First-principles data

[PBE] orthorhombic Ta₂NbMoCo₁₂ [Imm2]: formation energy referenced to the P-6m2 phases of TaNbCo₆ and TaMoCo₆ = -1.443 meV/atom